1. CH3N2ORb [Pbca]: r²SCAN+rVV10 theoretical band-gap energy 4.9 eV
2. ytterbium protactinium oxide (YbPa3O8) [Pm-3m]: r²SCAN theoretical band-gap energy 0.0 eV
3. hafnium niobium gallium carbide (HfNb3Ga2C2) [P3m1]: r²SCAN theoretical band-gap energy 0.0 eV
4. BaMg2P2 [P-3m1]: GW (G₀W₀@r²SCAN) theoretical band-gap energy 2.1 eV